Simulation summary

Within SOGGA, trigonal Ba₂NiF₆ (P3̄m1, no. 164) is found to have a total magnetic moment per atom of 0.22 μ_B/atom. monoclinic Hf₂TiSnS₄Se₄ (C2/m, no. 12) was studied in SOGGA, where its density of states within about 0.4 eV of the Fermi energy equals 0.209 states/eV per atom. P on the Se site (site 3 of 5) in triclinic Ti₃Se₅ (P1̄, no. 2) (1 out of 20) was studied in GFN1-xTB (tight binding), where its density of states within about 0.4 eV of the Fermi energy equals 2.429 states/eV per atom. A (101̄0)-cut slab of K₂AlF₆ (slab thickness of about 10 Å, indexed in the ordered cell, K atoms nearest the surface replaced with Na) was studied in TM, where its work function Φ equals 8.38 eV. trigonal Hg₂Zn₂SeTe₃ (P3m1, no. 156) was studied in Stillinger-Weber (force field), where its bulk modulus B_0 equals 49 GPa. Within HSE12, orthorhombic MgVO₃ (Cmcm, no. 63) (remark: doubtful) is found to have a computed largest spacing between adjacent energy levels near the Fermi level of 4.910 eV. rhombohedral CsCrSe₂ (R3m, no. 160) was studied in mBEEF, where its volume equals 26.9 A^3/atom. Within BEEF-vdW, Ta on the Mo site in orthorhombic Ti₂WMoTe₈ (Pmm2, no. 25) (1 out of 4) is found to have a density of states within about 0.4 eV of the Fermi energy of 0.734 states/eV per atom. Within PET-MAD-S 1.6 (machine-learned potential), tetragonal Pb₄MgSe₅ (I4, no. 79) is found to have a stiffness matrix element C44 of 12.90 GPa, a largest normal-mode wavenumber at the simulation cell's Brillouin-zone center of 189.0 cm⁻¹, a Hill-averaged Poisson ratio of 0.280, an aggregate compressional wave velocity V_P of 3.168 km/s, a v_t (polycrystal) of 1.751 km/s and a Θ_D (elastic) of 191.2 K. Within N12, the (010) face of monoclinic LaTl₅Te₄ (C2/m, no. 12) (6.9 Å thin film) (remark: doubtful: it includes the strain energy of another functional's geometry) is found to have a surface energy σ of 0.22 J m⁻². Within N12, tetragonal Mg₄ZnSn₃ (P4/mmm, no. 123) is found to have a density of states within about 0.2 eV of the Fermi energy of 0.417 states/eV per atom. As on the Se site (site 3 of 4) in 4H(a)-tantalum diselenide (1 out of 24) was studied in vdW-DF3-opt2 (remark: doubtful: it includes the strain energy of another functional's geometry), where its substitution energy E_sub equals 1.53 eV. Cd on the Si site in CaF2-type cobalt disilicide (25% Cd-doped) was studied in HSE, where its density of states within about 0.4 eV of the Fermi energy equals 0.418 states/eV per atom. Within MACE-MPA-0 (machine-learned potential), a neutral Pt vacancy (site 4 of 4) in tetragonal Mg₂Pt₉Ni (P4/mmm, no. 123) (relative to the pure elements, supercell of 48 atoms) is found to have a defect formation enthalpy ΔH_f of 1.55 eV. A neutral Mg vacancy (next to 3 S and 1 Se) in monoclinic Mg₂Cd₂S₃Se (Cm, no. 8) (cell size N_atoms = 32) was studied in r²SCAN, where its average outward movement of the atoms coordinating the defect site equals 0.112 Å and its largest displacement magnitude among host-lattice atoms equals 0.598 Å. Neutral antisite Y on the Sc sublattice (site 3 of 5) in monoclinic Y₃Sc₅N₈ (Pm, no. 6) (relative to the pure elements, supercell of 32 atoms) was studied in GGA-PBEsol, where its defect formation enthalpy ΔH_f equals 0.55 eV. The (101̄0) face of trigonal Fe₂Rh₃Cu (P3̄m1, no. 164) (3.6 Å thin film) was studied in r²SCAN, where its work function Φ equals 4.48 eV. Within GGA-PBEsol, the (110) face of cubic CrIrGa₂ (Fm3̄m, no. 225) (4.3 Å thin film) is found to have an average nearest-neighbor distance of 2.609 Å, a vertical distance between the film's topmost and bottommost nuclei of 2.519 Å and a shortest interatomic distance of 2.584 Å. La substituting for Sr (14-fold site) in Sr5Al6 (P-6m2) (1 in 20) was studied in GGA-PBEsol, where its substitution energy E_sub equals -0.56 eV. The (112̄0) face of rhombohedral MgLaPt₄Al₂ (R3̄m, no. 166) (10.7 Å thin film) was studied in GGA-PBEsol, where its surface energy σ equals 1.44 J m⁻². Within DFT-LDA, the (101) face of tetragonal AgCu₄ (P4/mmm, no. 123) (10.6 Å thin film) is found to have a computed electronic band gap of 0.00 eV. GdNi2Al5 (C2/m) was studied in GGA-PBEsol, where its density of states within about 0.4 eV of the Fermi energy equals 0.438 states/eV per atom, its spin polarisation in the vicinity of the Fermi level equals -21.49 % and its highest spin moment of any atom equals 6.789 μB. monoclinic Co₅Ni₂ (C2/m, no. 12) was studied in r²SCAN, where its shortest interatomic distance equals 2.434 Å. Within HSE, a neutral Ag-on-Al antisite (site 3 of 3) in YAg7Al5 (C2) (26-atom cell) is found to have a density of states within about 0.4 eV of the Fermi energy of 0.276 states/eV per atom.